Computed values

crystal  symmetry  case  theory  density of states within about 0.2 eV of the Fermi level [states/eV per atom]  energy relative to the unstrained cell [meV/atom]  uniaxial stress, positive in tension [GPa]
GaAlNAs  P3m1  +2.4% uniaxial strain along [11-20], other dimensions held  PBEsol  0.095  4.353  3.717